DFT results

Task: estimate the GGA-PBEsol result for AgCu8 [#148].
Answer: D(E) averaged from about 0.2 eV below to about 0.2 eV above EF 0.301 states/eV per atom

Task: estimate the r2SCAN+rVV10 result for Sc substituting for W (site 3 of 3) in W3MoS2Te6 [Pmm2] (1 in 6).
Answer: substitution energy -1.01 eV